At the a fit to the RPA's screening (on r2SCAN's bands) level, ZnIn2Te4 [I-4] shows a range-separation parameter μ of 1.14 Å⁻¹.

According to a fit to the RPA's screening (on r2SCAN's bands), ZrSeS [P3m1] has a range-separation parameter μ of 1.29 Å⁻¹.

At the a fit to the RPA's screening (on r2SCAN's bands) level, Ba3In2N4 [Pnna] shows a range-separation parameter μ of 1.27 Å⁻¹.

At the a fit to the RPA's screening (on r2SCAN's bands) level, Ge2P2S6 [Pc] shows a range-separation parameter μ of 1.24 Å⁻¹.

According to a fit to the RPA's screening (on r2SCAN's bands), InOI [Pmmn] has a range-separation parameter μ of 1.24 Å⁻¹.

According to a fit to the RPA's screening (on r2SCAN's bands), RbAgS [Cmcm] has a range-separation parameter μ of 1.22 Å⁻¹.

According to a fit to the RPA's screening (on r2SCAN's bands), CsAgCdSe2 [Cmme] has a range-separation parameter μ of 1.20 Å⁻¹.

According to a fit to the RPA's screening (on r2SCAN's bands), Ba2ZnSb2 [Ibam] has a range-separation parameter μ of 1.14 Å⁻¹.

According to a fit to the RPA's screening (on r2SCAN's bands), KBr2Cl [P21/m] has a range-separation parameter μ of 1.06 Å⁻¹.

At the a fit to the RPA's screening (on r2SCAN's bands) level, Li2MgH4 [I4/mmm] shows a range-separation parameter μ of 1.15 Å⁻¹.

At the a fit to the RPA's screening (on r2SCAN's bands) level, chalcopyrite AgGaS2 [I-42d] shows a range-separation parameter μ of 1.26 Å⁻¹.

According to a fit to the RPA's screening (on r2SCAN's bands), TlBiS2 [R3m] has a range-separation parameter μ of 1.20 Å⁻¹.

At the a fit to the RPA's screening (on r2SCAN's bands) level, Ba2MgCdTe4 [Pmc21] shows a range-separation parameter μ of 1.13 Å⁻¹.

According to a fit to the RPA's screening (on r2SCAN's bands), Cs2CdI2Cl2 [I4/mmm] has a range-separation parameter μ of 1.19 Å⁻¹.

At the a fit to the RPA's screening (on r2SCAN's bands) level, SeSBr2 [Cc] shows a range-separation parameter μ of 1.18 Å⁻¹.

At the a fit to the RPA's screening (on r2SCAN's bands) level, Zn2GaAsTe2 [Imm2] shows a range-separation parameter μ of 1.17 Å⁻¹.

According to a fit to the RPA's screening (on r2SCAN's bands), Ti(SeO3)2 [Pa-3] has a range-separation parameter μ of 1.26 Å⁻¹.

At the a fit to the RPA's screening (on r2SCAN's bands) level, BaAg2GeS4 [I-42m] shows a range-separation parameter μ of 1.28 Å⁻¹.

According to a fit to the RPA's screening (on r2SCAN's bands), cadmium thiogallate (CdGa2S4) has a range-separation parameter μ of 1.25 Å⁻¹.

According to a fit to the RPA's screening (on r2SCAN's bands), KTlCl4 [I41/a] has a range-separation parameter μ of 1.23 Å⁻¹.

According to a fit to the RPA's screening (on r2SCAN's bands), Zn2GeSiAs4 [P2221] has a range-separation parameter μ of 1.21 Å⁻¹.

At the a fit to the RPA's screening (on r2SCAN's bands) level, orthorhombic CsAgCl2 shows a range-separation parameter μ of 1.28 Å⁻¹.

According to a fit to the RPA's screening (on r2SCAN's bands), Ga2S3 [Imm2] has a range-separation parameter μ of 1.25 Å⁻¹.

According to a fit to the RPA's screening (on r2SCAN's bands), BaZn2P2 [Pnma] has a range-separation parameter μ of 1.26 Å⁻¹.

According to a fit to the RPA's screening (on r2SCAN's bands), CdSnSiO5 [C2/c] has a range-separation parameter μ of 1.42 Å⁻¹.

According to a fit to the RPA's screening (on r2SCAN's bands), K2VF7 [Cmme] has a range-separation parameter μ of 1.38 Å⁻¹.

According to a fit to the RPA's screening (on r2SCAN's bands), Mg2SnCl6 [P-31m] has a range-separation parameter μ of 1.24 Å⁻¹.

At the a fit to the RPA's screening (on r2SCAN's bands) level, CaICl [P213] shows a range-separation parameter μ of 1.22 Å⁻¹.

At the a fit to the RPA's screening (on r2SCAN's bands) level, B1 CsH shows a range-separation parameter μ of 1.12 Å⁻¹.

At the a fit to the RPA's screening (on r2SCAN's bands) level, Li4AgCl5 [R-3m] shows a range-separation parameter μ of 1.32 Å⁻¹.

At the a fit to the RPA's screening (on r2SCAN's bands) level, InTeCl [P21/c] shows a range-separation parameter μ of 1.17 Å⁻¹.

According to a fit to the RPA's screening (on r2SCAN's bands), tetragonal BiOBr has a range-separation parameter μ of 1.27 Å⁻¹.